At the r²SCAN level, YIr3B2 (yttrium iridium boride) in P6/mmm (after r2SCAN structural relaxation) shows an average carrier speed at the Fermi level of 6.14 ×10⁵ m/s.
According to HSE, RbAu4In6 in P-6m2 (r2SCAN structure) has an average carrier speed at the Fermi level of 10.5 ×10⁵ m/s.
At the HSE level, intermetallic LuPb3 in Pm-3m (after r2SCAN structural relaxation) shows an average carrier speed at the Fermi level of 11.1 ×10⁵ m/s.
According to r2SCAN + spin-orbit coupling, intermetallic LaPdTl in P-62m (after r2SCAN structural relaxation) has an average carrier speed at the Fermi level of 3.74 ×10⁵ m/s.
According to r²SCAN, intermetallic LiRh3 in Imm2 (r2SCAN-relaxed structure, a < c < b) has an average carrier speed at the Fermi level of 5.77 ×10⁵ m/s.
According to r²SCAN, CaAuBi in P63mc (r2SCAN structure) (remark: without dispersion, so weakly bound layers or chains may lie too far apart; its Fermi surface is small, so slight doping could change this greatly) has an average carrier speed at the Fermi level of 6.40 ×10⁵ m/s.
According to r2SCAN + spin-orbit coupling, LuRu3B2 (lutetium ruthenium boride) in P6/mmm (after r2SCAN structural relaxation) has an average carrier speed at the Fermi level of 4.42 ×10⁵ m/s.
According to LAK, intermetallic LuZnSn2 in P4/nmm (after r2SCAN structural relaxation) has an average carrier speed at the Fermi level of 8.99 ×10⁵ m/s.
At the r2SCAN + spin-orbit coupling level, anti-Th3P4-type La4Sb3 (after r2SCAN structural relaxation) (remark: without dispersion, so weakly bound layers or chains may lie too far apart) shows an average carrier speed at the Fermi level of 2.15 ×10⁵ m/s.
At the r²SCAN level, Rb5Cd2Tl11 in Amm2 (r2SCAN structure, axes a < c < b) shows an average carrier speed at the Fermi level of 6.70 ×10⁵ m/s.
At the HSE level, TaSe3 (tantalum selenide) in P2_1/m (geometry optimized at the r²SCAN level, axis convention b < a < c) (remark: without dispersion, so weakly bound layers or chains may lie too far apart; its Fermi surface is small, so slight doping could change this greatly) shows an average carrier speed at the Fermi level of 2.29 ×10⁵ m/s.
At the r2SCAN + spin-orbit coupling level, intermetallic Lu6Ni2Ga in Immm (structure optimized with r2SCAN, axes chosen so that c > b > a) shows an average carrier speed at the Fermi level of 2.07 ×10⁵ m/s.
At the r2SCAN + spin-orbit coupling level, NbAu2 in P6/mmm (r2SCAN structure) (remark: the lattice has imaginary phonons at 295 K in one or more functionals) shows an average carrier speed at the Fermi level of 7.77 ×10⁵ m/s.
At the r²SCAN level, intermetallic Y3Ni6Ga2 in Im-3m (after r2SCAN structural relaxation) shows an average carrier speed at the Fermi level of 2.41 ×10⁵ m/s.
According to r²SCAN, intermetallic La5Ru3Al2 in I2_13 (after r2SCAN structural relaxation) has an average carrier speed at the Fermi level of 2.58 ×10⁵ m/s.
At the r2SCAN + spin-orbit coupling level, La3Pd4Zn4 in Immm (r2SCAN structure, axes a < b < c) shows an average carrier speed at the Fermi level of 4.82 ×10⁵ m/s.
According to r²SCAN, LaRhIn2 in Cmcm (r2SCAN structure, axes a < c < b) has an average carrier speed at the Fermi level of 5.73 ×10⁵ m/s.
At the r²SCAN level, LaPdAs (lanthanum palladium arsenide) in P6_3/mmc (after r2SCAN structural relaxation) shows an average carrier speed at the Fermi level of 3.63 ×10⁵ m/s.
At the HSE level, HfCo6Ge6 (hafnium cobalt germanide) in P6/mmm (after r2SCAN structural relaxation) shows an average carrier speed at the Fermi level of 5.37 ×10⁵ m/s.
At the r²SCAN level, cubic CsHgCl3 in Pm-3m (r2SCAN structure) (remark: without dispersion, so weakly bound layers or chains may lie too far apart; its Fermi surface is small, so slight doping could change this greatly; it has a gap, or nearly one, in some functional, so may be no metal) shows an average carrier speed at the Fermi level of 3.73 ×10⁵ m/s.
According to LAK, La7Ni16 in I-42m (r2SCAN structure) has an average carrier speed at the Fermi level of 1.84 ×10⁵ m/s.
According to GGA-PBEsol, intermetallic LaPd2Ga3 in P6/mmm (after r2SCAN structural relaxation) has an average carrier speed at the Fermi level of 7.66 ×10⁵ m/s.
At the LAK level, intermetallic LuAgPb in P-62m (after r2SCAN structural relaxation) shows an average carrier speed at the Fermi level of 4.77 ×10⁵ m/s.
According to HSE, α-CNb2 in Pnma (r2SCAN-relaxed structure, b < c < a) has an average carrier speed at the Fermi level of 5.05 ×10⁵ m/s.